Calculated properties

Ir2NbMoO8 (Pm) was studied in PET-OMat-S (machine-learned potential), where its V/N equals 12 Å³/atom.
Within PBEsol, tetragonal O6 Ru1 Sr2 Zr1 (I4/m, tetragonal) (+2.4% uniaxial strain along [001], other dimensions held) is found to have a DOS within ~0.2 eV of E_F of 0.268 states/eV per atom, a spin polarization P close to the Fermi level of -95.85 %, a largest single-site spin moment (m_max) of 1.066 μ_B, an elastic strain energy of 7.821 meV/atom and a uniaxial stress (tension positive) of 7.887 GPa.
Within r²SCAN, tetragonal Nb1 Ru4 Ta1 Ti2 (P4/mmm, tetragonal) (+2% uniaxial strain along [110]) is found to have a unit cell dimension a of 4.435 angstrom, a lattice parameter c of 6.190 angstrom, a crystallographic density D_x of 10.56 g cm⁻³, an avg. NN distance r_NN of 2.701 angstrom, a minimum distance from Ti to its nearest neighbors of 2.699 angstrom and a maximum first-shell bond length around titanium of 2.709 angstrom.
An isolated sheet of Mo1 Te2 was studied in revPBE, where its conduction band minimum below the vacuum level equals 3.7 eV.